Simulation summary

Crystal, Case, Functional, Remark, Result
an extra Zn atom in amorphous Zr2Al2O7, "charge +2, mean over cells", r2SCAN, a learned potential made the glass, Bader charge of Zn (at the start of migration) 1.33 e; net spin moment (at the start of migration) 0.0 μB; distance from Zn to its nearest atom (at the start of migration) 1.97 Å; strain energy of the glass (at the start of migration) 2.37 eV
bare amorphous Al2O3, "Zn atom (bonded to 2 C, and to O and Al of the surface) of intact adsorbed ZnEt2, coverage 0.90 per nm²", r2SCAN on r2SCAN+rVV10 geometries, "one small patch, and a learned potential made the glass; at best metastable, as a reacted form is lower; a bond of the surface opens", "Bader charge of Zn (ground state) 0.97 e; Bader charge of Zn (with the core hole, counting its charge) 1.51 e; adsorbate's gain of Bader electrons with the core hole (which overstates the charge transfer) 0.18"